Simulation summary

Compound, System, Theory, Remark, Result
(2×1) Ge(100) with one bromine atom chemisorbed on each atom of the surface dimers, "etch step (*Ge)2GeBr2 + HBr(g) → (*Ge)GeBr3 + *GeH (HBr breaking the Ge-Ge back bond; once the site has reacted with 1 HBr), 1.28 nm² surface cell", transition-state theory on HSE06-D3(BJ)//r2SCAN+rVV10 with a ωB97M-V cluster correction, r2SCAN+rVV10 missed its lab check on barriers; a higher saddle may lie on the way; includes the strain of a crowded layer, "log10 of the rate of crossing the barrier in s⁻¹ (from the gas at 1 Torr, per free site, 25 °C) -26.9; log10 of the rate of crossing the barrier in s⁻¹ (from the gas at 1 Torr, per free site, 250 °C) -14.3; log10 of the rate of crossing the barrier in s⁻¹ (from the gas at 1 Torr, per free site, 600 °C) -7.4; log10 of the rate constant of crossing the barrier in s⁻¹ (from the adsorbed state, 25 °C) -21.5; log10 of the rate constant of crossing the barrier in s⁻¹ (from the adsorbed state, 250 °C) -7.3; log10 of the rate constant of crossing the barrier in s⁻¹ (from the adsorbed state, 600 °C) 0.2"
α-cristobalite SiO2(101) with 4.9 single silanols per nm², "reaction O-AlMe(OiPr)* + N2O → O-Al(OMe)(OiPr)* + N2 (oxidant's insertion; following O-H* + AlMe2(OiPr) → O-AlMe(OiPr)* + CH4; the grafted Al is bonded to one O and one OH of the surface), 1.63 nm² cell", transition-state theory on rev-vdW-DF2//r2SCAN+rVV10, not checked against measurements, "log10 of the rate of crossing the barrier in s⁻¹ (from the gas at 1 Torr, per free site, 100 °C) -16.1; log10 of the rate of crossing the barrier in s⁻¹ (from the gas at 1 Torr, per free site, 200 °C) -12.2; log10 of the rate of crossing the barrier in s⁻¹ (from the gas at 1 Torr, per free site, 300 °C) -9.5; log10 of the rate of crossing the barrier in s⁻¹ (from the gas at 1 Torr, per free site, 400 °C) -7.7; log10 of the rate constant of crossing the barrier in s⁻¹ (from the adsorbed state, 100 °C) -9.2; log10 of the rate constant of crossing the barrier in s⁻¹ (from the adsorbed state, 200 °C) -4.7"